First-principles data

## InS (P6_3mc, #186)
r²SCAN results
density ρ: 4.415 g/cm^3
average nearest-neighbor distance ⟨d_NN⟩: 2.639 angstrom
cell length a: 3.940 angstrom
unit-cell parameter c: 8.219 angstrom
shortest In–X distance (X any atom): 2.639 angstrom
experimental value: InS (Pnnm): density 5.18 g/cm³

## BiRh2 (Fm-3m, #225)
vdW-DF-cx results
average volume per atom: 20 A^3/atom

## Mg3O2S (P-3m1, #164)
GGA-PBE results
shear modulus (VRH average): 69.25 GPa
Hill Young's modulus E_H: 172.3 GPa
single-crystal elastic constant C11: 210.2 GPa
single-crystal elastic constant C12: 73.08 GPa
single-crystal elastic constant C13: 50.45 GPa

## B4N3P (P-6m2, #187)
PBE+D3(BJ) results
average volume per atom: 11 A^3/atom

## Ir2Pb2O7 (Fd-3m)
GGA-PBEsol results
calculated smallest valence-to-conduction band gap at the same k-point: 0.500 eV

## GeS, sheet, +1% biaxial strain in its plane
SevenNet-0 (machine-learned potential) results
lowest optical-branch frequency at the BZ center (negative for an imaginary mode): 58.80 cm^-1

## AlB3N3P (Pmm2, #25)
PBE+D3(BJ) results
calculated band gap: 1.5 eV

## ordered W0.5Mo0.5Te2 (P-6m2, #187)
DFT-LDA results
effective mass of electrons: 0.46 m_e

## MoTiHf2O8 (P2, #3)
CHGNet 0.3.0 (machine-learned potential) results
average volume per atom: 13 A^3/atom

## Bi2FeSe4, 2D sheet, +3% biaxial strain in its plane
DFT-LDA results
total magnetic moment per atom: 0.6 μB/atom

## MgAg2GeS4 (I-4, #82)
PBE+D3(BJ) results
effective mass of electrons: 0.18 m_e

## MoTaN (P3m1, #156), on the lattice of HfMoN
DFT-LDA results
D(E) averaged from about 0.2 eV below to about 0.2 eV above E_F: 0.639 states/eV per atom
mean Fermi speed: 5.294 10⁵ m/s